DFT results

CH3CH2C(ads) → CH3CHC(ads) + H(ads) on Si-terminated TaSi2(10-12) by harmonic transition-state theory on RPBE//rev-vdW-DF2 => log10 k_fwd (s⁻¹) at 200 °C 4.2, log10 k_fwd (s⁻¹) at 300 °C 5.7, log10 k_fwd (s⁻¹) at 400 °C 6.8, log10 of the site-normalized backward rate constant in s⁻¹ at unit coverages, 300 °C 7.3
reaction Ru(tmm)(CO)3* + O* → Ru(tmm)(CO)2* + CO2* on Ru(0001), tmm: trimethylenemethane by harmonic transition-state theory on r2SCAN+rVV10//rev-vdW-DF2 (remark: the same calculation in rev-vdW-DF2 missed its lab check on barriers; only an estimate, as no saddle converged) => log10 of the forward rate constant in site⁻¹ s⁻¹ at 200 °C and unit coverages -5.0, log10 of the forward rate constant in site⁻¹ s⁻¹ at 300 °C and unit coverages -1.9, log10 of the forward rate constant in site⁻¹ s⁻¹ at 400 °C and unit coverages 0.2, log10 of the site-normalized backward rate constant in s⁻¹ at unit coverages, 300 °C 4.0
elementary step CH3N(CH2)CH2C(CH2)O* + * → CH2N(CH2)CH2C(CH2)O* + H* on Cu(111) by harmonic transition-state theory on r2SCAN+rVV10//rev-vdW-DF2 (remark: the same calculation in rev-vdW-DF2 missed its lab check on barriers) => log10 k_fwd (s⁻¹) at 200 °C 4.2, log10 k_fwd (s⁻¹) at 300 °C 5.9, log10 k_fwd (s⁻¹) at 400 °C 7.1, log10 of the site-normalized backward rate constant in s⁻¹ at unit coverages, 300 °C 10.7
COOH(ads) → CO2(ads) + H(ads) on hexagonal MoSi2(10-11) (Si termination) by harmonic transition-state theory on optB88-vdW//rev-vdW-DF2 (remark: the same calculation in rev-vdW-DF2 missed its lab check on barriers; the surface itself rearranges) => log10 k_fwd (s⁻¹) at 200 °C 4.7, log10 k_fwd (s⁻¹) at 300 °C 6.2, log10 k_fwd (s⁻¹) at 400 °C 7.2
the reaction SiHCl3* → SiCl3* + H* on Co/Si-terminated CoSi(100) precovered with 7.7 O per nm², 1.17 nm² cell by harmonic transition-state theory on RPBE//rev-vdW-DF2 (remark: the surface itself rearranges; the layer rearranges into a lower form than its reference; an adsorbed state may be short-lived; it may split as it lands; the layer has a lower arrangement that the search missed; counts from the reactant's rearranged layer; the barrier may be too low, as DFT didn't follow the whole path; the reactant is unbound in this method, so this means little) => log10 k_fwd (s⁻¹) at 200 °C 5.2, log10 k_fwd (s⁻¹) at 300 °C 6.5, log10 k_fwd (s⁻¹) at 400 °C 7.3
reaction Co(Cp)* → Co* + (Cp)* on Co(0001) by harmonic transition-state theory on r2SCAN+rVV10//rev-vdW-DF2 (remark: the same calculation in rev-vdW-DF2 missed its lab check on barriers; the saddle has no imaginary mode on a rigid slab) => log10 k_fwd (s⁻¹) at 200 °C 7.0, log10 k_fwd (s⁻¹) at 300 °C 7.9, log10 k_fwd (s⁻¹) at 400 °C 8.5, log10 of the site-normalized backward rate constant in s⁻¹ at unit coverages, 300 °C 8.7
the reaction Sc(CH3C(CH2)CH3)I2* → ScI2* + CH3C(CH2)CH3* on Al/Sc-terminated Al3Sc(111) by harmonic transition-state theory on RPBE//rev-vdW-DF2 => log10 k_fwd (s⁻¹) at 200 °C 0.9, log10 k_fwd (s⁻¹) at 300 °C 2.7, log10 k_fwd (s⁻¹) at 400 °C 4.0, log10 of the site-normalized backward rate constant in s⁻¹ at unit coverages, 300 °C 5.0
reaction Ir(MeCp)(chd)* → Ir(chd)* + (MeCp)* on Ir(211), chd: 1,3-cyclohexadiene by harmonic transition-state theory on RPBE//rev-vdW-DF2 => log10 k_fwd (s⁻¹) at 200 °C 5.1, log10 k_fwd (s⁻¹) at 300 °C 6.5, log10 k_fwd (s⁻¹) at 400 °C 7.4, log10 of the site-normalized backward rate constant in s⁻¹ at unit coverages, 300 °C -7.3, log10 of the reactive sticking coefficient at 300 °C 0.0